Relaxed structures from a DFT study of the etch step (*Ge)(*GeF)2GeF + H2O(g) → (*Ge)(*GeF)GeF(OH) + *GeHF (H2O breaking the Ge-Ge chain bond) on Ge(110), with one F on each top Ge atom

They can include metastable forms, forms that only their symmetry keeps from distorting, and reference structures, such as a clean host or a free molecule. Many lattices were held, and may come from another functional. Learned potentials proposed many of the starting structures, and made any amorphous part.

A slab (12 F, 60 Ge, 14 H and 1 O atoms), relaxed in r2SCAN+rVV10 with the first 24 atoms held:
87
Lattice="11.9997 0 0 0 11.3135 0 0 0 25" pbc="T T F"
H 2 0.518 6
H 6 0.518 6
H 10 0.518 6
H 0 3.724 6
H 4 3.724 6
H 8 3.724 6
H 2 6.175 6
H 6 6.175 6
H 10 6.175 6
H 0 9.381 6
H 4 9.381 6
H 8 9.381 6
Ge 2 1.414 7.253
Ge 6 1.414 7.253
Ge 10 1.414 7.253
Ge 0 2.828 7.253
Ge 4 2.828 7.253
Ge 8 2.828 7.253
Ge 2 7.071 7.253
Ge 6 7.071 7.253
Ge 10 7.071 7.253
Ge 0 8.485 7.253
Ge 4 8.485 7.253
Ge 8 8.485 7.253
Ge 6 0 9.234
Ge 9.998 -0.001 9.232
Ge 0 4.244 9.238
Ge 4.004 4.243 9.237
Ge 8 4.242 9.246
Ge 2.002 5.653 9.23
Ge 6.003 5.657 9.242
Ge 10 5.657 9.241
Ge 4.003 9.899 9.241
Ge 7.999 9.899 9.234
Ge 11.994 9.897 9.242
Ge 1.998 11.311 9.242
Ge 2 1.421 11.237
Ge 6.01 1.42 11.223
Ge 9.991 1.426 11.214
Ge 4.005 2.831 11.235
Ge 11.996 2.835 11.238
Ge 2.002 7.083 11.211
Ge 4.009 8.481 11.239
Ge 8.002 8.475 11.222
Ge 11.993 8.482 11.243
Ge 8 2.852 11.264
Ge 6.01 7.051 11.257
Ge 9.994 7.051 11.256
Ge 2.006 0.017 13.245
Ge 4.009 4.275 13.214
Ge 11.995 4.276 13.222
Ge 2.002 5.674 13.199
Ge 0.008 9.908 13.241
Ge 3.993 9.89 13.245
Ge 8.003 9.89 13.213
Ge 6 11.3 13.208
Ge 9.999 11.31 13.197
Ge 6.058 5.627 13.264
Ge 9.949 5.633 13.266
Ge 8.005 4.116 13.375
Ge 5.943 1.415 15.19
Ge 10.064 1.416 15.183
Ge 2.008 1.456 15.241
Ge 0.017 2.841 15.2
Ge 3.995 2.846 15.192
Ge 1.99 7.075 15.197
Ge 6.006 7.093 15.245
Ge 9.997 7.108 15.242
Ge 3.991 8.446 15.235
Ge 0.006 8.469 15.228
Ge 7.995 8.494 15.223
Ge 8.004 2.655 15.484
F 10.252 0.303 16.543
F 1.96 5.951 16.53
F 7.988 9.667 16.531
F 5.748 0.334 16.574
F 2.014 0.405 16.628
F 4.084 3.886 16.587
F 11.917 3.859 16.609
F 7.998 4.01 16.567
F 0.065 9.485 16.64
F 3.956 9.487 16.63
F 6.014 6.097 16.67
F 10.014 6.097 16.657
H 8.777 0.844 17.627
H 7.238 0.867 17.643
O 8.016 1.447 17.588

A slab (12 F, 60 Ge, 14 H and 1 O atoms), relaxed in r2SCAN+rVV10 with the first 24 atoms held:
87
Lattice="11.9997 0 0 0 11.3135 0 0 0 25" pbc="T T F"
H 2 0.518 6
H 6 0.518 6
H 10 0.518 6
H 0 3.724 6
H 4 3.724 6
H 8 3.724 6
H 2 6.175 6
H 6 6.175 6
H 10 6.175 6
H 0 9.381 6
H 4 9.381 6
H 8 9.381 6
Ge 2 1.414 7.253
Ge 6 1.414 7.253
Ge 10 1.414 7.253
Ge 0 2.828 7.253
Ge 4 2.828 7.253
Ge 8 2.828 7.253
Ge 2 7.071 7.253
Ge 6 7.071 7.253
Ge 10 7.071 7.253
Ge 0 8.485 7.253
Ge 4 8.485 7.253
Ge 8 8.485 7.253
Ge 1.999 0.001 9.238
Ge 0.008 4.242 9.244
Ge 4.003 4.239 9.239
Ge 8 4.248 9.231
Ge 2.009 5.659 9.238
Ge 5.997 5.659 9.232
Ge 10.005 5.654 9.239
Ge 0.002 9.899 9.234
Ge 8.001 9.899 9.238
Ge 5.997 11.309 9.241
Ge 10.001 11.309 9.23
Ge 3.994 9.898 9.255
Ge 2.011 1.404 11.242
Ge 6.007 1.408 11.241
Ge 10.002 1.409 11.221
Ge 0.005 2.818 11.24
Ge 4.004 2.824 11.235
Ge 8.002 2.826 11.217
Ge 2.011 7.068 11.239
Ge 5.987 7.094 11.21
Ge 10.008 7.064 11.243
Ge 0.01 8.481 11.225
Ge 8.005 8.481 11.233
Ge 3.997 8.515 11.289
Ge 3.993 4.225 13.239
Ge 7.973 4.263 13.191
Ge 1.98 5.632 13.225
Ge 9.999 5.647 13.249
Ge 5.972 5.659 13.175
Ge 0.03 9.906 13.212
Ge 7.998 9.899 13.229
Ge 10.016 11.292 13.209
Ge 2.028 0.016 13.265
Ge 6.032 0.048 13.282
Ge 11.988 4.204 13.261
Ge 4.038 9.914 13.335
Ge 9.965 1.477 15.132
Ge 7.964 2.851 15.179
Ge 5.99 7.031 15.189
Ge 1.97 7.059 15.212
Ge 10.011 7.1 15.235
Ge 7.974 8.421 15.19
Ge 0.002 8.486 15.197
Ge 2.058 1.44 15.271
Ge 0.019 2.767 15.269
Ge 4.064 2.831 15.267
Ge 3.988 8.398 15.312
Ge 6.009 1.331 15.413
F 4.966 0.026 16.121
F 8.189 3.918 16.543
F 6.089 5.909 16.52
F 11.951 9.595 16.545
F 2.018 0.331 16.614
F 9.705 0.427 16.559
F 11.922 3.828 16.644
F 3.959 3.966 16.588
F 1.876 5.986 16.581
F 7.854 9.467 16.611
F 10.039 6.097 16.654
F 3.921 9.114 16.896
H 8.039 0.515 17.056
O 7.076 0.697 17.151
H 6.666 11.169 17.411

A slab (12 F, 60 Ge, 14 H and 1 O atoms), relaxed in r2SCAN+rVV10 with the first 24 atoms held:
87
Lattice="11.9997 0 0 0 11.3135 0 0 0 25" pbc="T T F"
H 2 0.518 6
H 6 0.518 6
H 10 0.518 6
H 0 3.724 6
H 4 3.724 6
H 8 3.724 6
H 2 6.175 6
H 6 6.175 6
H 10 6.175 6
H 0 9.381 6
H 4 9.381 6
H 8 9.381 6
Ge 2 1.414 7.253
Ge 6 1.414 7.253
Ge 10 1.414 7.253
Ge 0 2.828 7.253
Ge 4 2.828 7.253
Ge 8 2.828 7.253
Ge 2 7.071 7.253
Ge 6 7.071 7.253
Ge 10 7.071 7.253
Ge 0 8.485 7.253
Ge 4 8.485 7.253
Ge 8 8.485 7.253
Ge 9.999 -0.001 9.232
Ge 4.001 4.244 9.236
Ge 7.998 4.241 9.247
Ge 11.997 4.243 9.237
Ge 1.999 5.653 9.23
Ge 6.001 5.656 9.24
Ge 9.997 5.656 9.24
Ge 4.006 9.897 9.241
Ge 8.002 9.898 9.235
Ge 11.996 9.898 9.241
Ge 2.002 11.31 9.239
Ge 6.004 11.311 9.232
Ge 2.002 1.421 11.23
Ge 6.012 1.422 11.216
Ge 9.991 1.424 11.215
Ge 4.007 2.831 11.232
Ge 11.996 2.831 11.234
Ge 1.998 7.081 11.212
Ge 4.007 8.478 11.239
Ge 8 8.475 11.222
Ge 11.991 8.481 11.24
Ge 8.001 2.853 11.268
Ge 6.008 7.051 11.253
Ge 9.992 7.051 11.253
Ge 2.004 0.012 13.232
Ge 4.009 4.272 13.214
Ge 11.993 4.269 13.218
Ge 2 5.667 13.197
Ge 0.008 9.902 13.239
Ge 3.998 9.899 13.238
Ge 8.001 9.894 13.21
Ge 6.003 11.309 13.2
Ge 10 11.31 13.199
Ge 6.055 5.63 13.259
Ge 9.948 5.628 13.26
Ge 8.001 4.117 13.381
Ge 5.94 1.414 15.187
Ge 10.062 1.414 15.187
Ge 2.001 1.45 15.222
Ge 0.014 2.84 15.197
Ge 3.989 2.84 15.191
Ge 1.998 7.073 15.191
Ge 6.003 7.102 15.234
Ge 9.997 7.101 15.233
Ge 0.009 8.459 15.224
Ge 3.988 8.458 15.226
Ge 7.999 8.493 15.214
Ge 8.001 2.651 15.49
F 5.738 0.295 16.539
F 10.259 0.289 16.536
F 2.001 5.958 16.531
F 7.999 9.666 16.524
F 2.006 0.399 16.609
F 4.077 3.873 16.59
F 11.935 3.871 16.598
F 8.011 3.979 16.604
F 6.02 6.083 16.644
F 10.011 6.084 16.645
F 0.069 9.475 16.636
F 3.935 9.477 16.635
H 7.232 0.791 17.614
H 8.77 0.791 17.617
O 8.001 1.383 17.582

A slab (12 F, 60 Ge, 14 H and 1 O atoms), relaxed in r2SCAN+rVV10 with the first 24 atoms held:
87
Lattice="11.9997 0 0 0 11.3135 0 0 0 25" pbc="T T F"
H 2 0.518 6
H 6 0.518 6
H 10 0.518 6
H 0 3.724 6
H 4 3.724 6
H 8 3.724 6
H 2 6.175 6
H 6 6.175 6
H 10 6.175 6
H 0 9.381 6
H 4 9.381 6
H 8 9.381 6
Ge 2 1.414 7.253
Ge 6 1.414 7.253
Ge 10 1.414 7.253
Ge 0 2.828 7.253
Ge 4 2.828 7.253
Ge 8 2.828 7.253
Ge 2 7.071 7.253
Ge 6 7.071 7.253
Ge 10 7.071 7.253
Ge 0 8.485 7.253
Ge 4 8.485 7.253
Ge 8 8.485 7.253
Ge -0.001 4.245 9.236
Ge 4.005 4.243 9.237
Ge 8.002 4.241 9.245
Ge 2.003 5.653 9.23
Ge 6.005 5.658 9.242
Ge 9.999 5.658 9.242
Ge 4.006 9.897 9.24
Ge 8.001 9.898 9.236
Ge 11.996 9.898 9.24
Ge 2.001 11.31 9.239
Ge 6.003 11.312 9.233
Ge 9.999 11.312 9.232
Ge 2.004 1.422 11.229
Ge 6.015 1.421 11.219
Ge 9.993 1.422 11.217
Ge 4.01 2.831 11.234
Ge 11.998 2.831 11.231
Ge 2.003 7.08 11.212
Ge 4.012 8.479 11.237
Ge 8.002 8.479 11.228
Ge 11.993 8.478 11.237
Ge 8.003 2.851 11.261
Ge 6.012 7.052 11.256
Ge 9.992 7.052 11.255
Ge 2.007 0.008 13.226
Ge 4.014 4.271 13.217
Ge 11.997 4.271 13.212
Ge 2.005 5.668 13.199
Ge 0.01 9.899 13.235
Ge 4.004 9.9 13.233
Ge 8.009 9.887 13.228
Ge 6.011 11.307 13.206
Ge 10.006 11.31 13.205
Ge 6.058 5.631 13.264
Ge 9.952 5.628 13.261
Ge 8.004 4.118 13.368
Ge 2.005 1.445 15.215
Ge 5.946 1.415 15.193
Ge 10.069 1.418 15.191
Ge 0.025 2.841 15.191
Ge 3.991 2.838 15.196
Ge 2.006 7.076 15.192
Ge 6.006 7.099 15.243
Ge 10.009 7.093 15.241
Ge 0.014 8.46 15.221
Ge 3.997 8.462 15.219
Ge 8.009 8.484 15.241
Ge 8.007 2.659 15.476
F 2.018 5.974 16.541
F 5.762 0.305 16.554
F 10.258 0.308 16.551
F 1.999 0.39 16.599
F 4.065 3.87 16.597
F 11.978 3.877 16.589
F 8.021 4.009 16.566
F 10.049 6.073 16.65
F 0.064 9.484 16.628
F 3.949 9.491 16.622
F 8.017 9.656 16.55
F 5.992 6.076 16.65
H 7.24 0.842 17.631
H 8.778 0.843 17.631
O 8.008 1.434 17.589

A slab (12 F, 60 Ge, 14 H and 1 O atoms), relaxed in r2SCAN+rVV10 with the first 24 atoms held:
87
Lattice="11.9997 0 0 0 11.3135 0 0 0 25" pbc="T T F"
H 2 0.518 6
H 6 0.518 6
H 10 0.518 6
H 0 3.724 6
H 4 3.724 6
H 8 3.724 6
H 2 6.175 6
H 6 6.175 6
H 10 6.175 6
H 0 9.381 6
H 4 9.381 6
H 8 9.381 6
Ge 2 1.414 7.253
Ge 6 1.414 7.253
Ge 10 1.414 7.253
Ge 0 2.828 7.253
Ge 4 2.828 7.253
Ge 8 2.828 7.253
Ge 2 7.071 7.253
Ge 6 7.071 7.253
Ge 10 7.071 7.253
Ge 0 8.485 7.253
Ge 4 8.485 7.253
Ge 8 8.485 7.253
Ge 1.996 0.006 9.245
Ge 10.003 0.003 9.236
Ge 0 4.234 9.246
Ge 3.997 4.248 9.236
Ge 8.005 4.243 9.249
Ge 1.992 5.651 9.225
Ge 6.001 5.651 9.226
Ge -0.001 9.899 9.238
Ge 8.007 9.904 9.226
Ge 5.998 11.305 9.224
Ge 10.008 5.659 9.256
Ge 3.991 9.895 9.254
Ge 5.997 1.422 11.2
Ge 10.009 1.426 11.224
Ge 4 2.83 11.228
Ge 1.985 7.055 11.218
Ge 6.001 7.081 11.203
Ge 0 8.496 11.243
Ge 8.021 8.469 11.199
Ge 2.01 1.412 11.253
Ge 0.002 2.84 11.265
Ge 8.007 2.832 11.255
Ge 10.014 7.056 11.278
Ge 3.983 8.463 11.254
Ge 5.993 11.249 13.124
Ge 10.006 0.036 13.229
Ge 4.007 4.255 13.219
Ge 1.966 5.617 13.197
Ge 6.004 5.663 13.184
Ge 0.03 9.948 13.224
Ge 8.025 9.914 13.158
Ge 2.063 0.007 13.265
Ge 7.977 4.231 13.268
Ge 11.957 4.227 13.296
Ge 9.973 5.695 13.344
Ge 4.006 9.813 13.307
Ge 4.078 2.874 15.243
Ge 1.965 7.024 15.178
Ge 6.054 7.054 15.186
Ge 0.052 8.527 15.206
Ge 7.97 8.535 15.157
Ge 5.697 1.042 15.267
Ge 9.986 1.415 15.26
Ge 2.07 1.457 15.257
Ge 0.032 2.76 15.284
Ge 10.014 7.24 15.334
Ge 3.989 8.324 15.339
Ge 8.397 3.234 15.498
F 9.684 4.433 15.828
F 4.674 11.121 15.992
O 7.107 1.063 16.331
H 7.418 0.156 16.533
F 9.901 0.235 16.547
F 1.87 5.903 16.51
F 6.339 5.908 16.482
F 7.707 9.687 16.484
H 7.403 3.533 16.606
F 4.202 3.951 16.604
F 0.153 9.601 16.572
F 2.02 0.43 16.659
F 0.15 3.708 16.737
F 3.841 8.965 16.946
F 10.03 6.65 16.97

A slab (12 F, 60 Ge, 14 H and 1 O atoms), relaxed in r2SCAN+rVV10 with the first 24 atoms held:
87
Lattice="11.9997 0 0 0 11.3135 0 0 0 25" pbc="T T F"
H 2 0.518 6
H 6 0.518 6
H 10 0.518 6
H 0 3.724 6
H 4 3.724 6
H 8 3.724 6
H 2 6.175 6
H 6 6.175 6
H 10 6.175 6
H 0 9.381 6
H 4 9.381 6
H 8 9.381 6
Ge 2 1.414 7.253
Ge 6 1.414 7.253
Ge 10 1.414 7.253
Ge 0 2.828 7.253
Ge 4 2.828 7.253
Ge 8 2.828 7.253
Ge 2 7.071 7.253
Ge 6 7.071 7.253
Ge 10 7.071 7.253
Ge 0 8.485 7.253
Ge 4 8.485 7.253
Ge 8 8.485 7.253
Ge 1.998 0.002 9.235
Ge 10.003 0.007 9.246
Ge -0.001 4.234 9.245
Ge 8.003 4.245 9.236
Ge 5.998 5.647 9.225
Ge 10.007 5.65 9.225
Ge 0 9.9 9.237
Ge 3.995 9.902 9.227
Ge 6.002 11.306 9.226
Ge 3.995 4.241 9.251
Ge 1.993 5.658 9.255
Ge 8.008 9.896 9.253
Ge 1.997 1.427 11.223
Ge 6.007 1.423 11.202
Ge 8.005 2.829 11.231
Ge 6 7.076 11.202
Ge 10.015 7.054 11.219
Ge 0.001 8.494 11.237
Ge 3.981 8.465 11.199
Ge 9.997 1.411 11.254
Ge 0.004 2.84 11.264
Ge 4 2.835 11.263
Ge 1.987 7.053 11.278
Ge 8.016 8.461 11.251
Ge 6.008 11.251 13.126
Ge 1.994 0.036 13.225
Ge 7.997 4.254 13.222
Ge 10.04 5.613 13.195
Ge 6.003 5.665 13.188
Ge 3.977 9.918 13.154
Ge 11.976 9.942 13.217
Ge 0.047 4.223 13.299
Ge 4.029 4.233 13.283
Ge 2.032 5.695 13.347
Ge 7.994 9.813 13.3
Ge 9.94 11.308 13.256
Ge 9.928 1.437 15.246
Ge 7.932 2.868 15.241
Ge 10.051 7.021 15.172
Ge 5.969 7.067 15.184
Ge 4.053 8.549 15.157
Ge 11.967 8.522 15.197
Ge 6.3 1.05 15.267
Ge 2.007 1.414 15.257
Ge 11.957 2.75 15.285
Ge 2.013 7.248 15.331
Ge 8.038 8.333 15.329
Ge 3.581 3.241 15.513
F 2.255 4.417 15.8
F 7.282 11.111 16.013
O 4.887 1.116 16.329
F 2.12 0.227 16.536
H 4.556 0.22 16.544
F 5.687 5.931 16.489
F 10.119 5.909 16.513
F 4.313 9.706 16.478
H 4.531 3.587 16.646
F 7.821 3.934 16.612
F 11.858 9.613 16.551
F 9.957 0.416 16.653
F 11.812 3.684 16.744
F 8.214 8.982 16.93
F 2.015 6.65 16.964
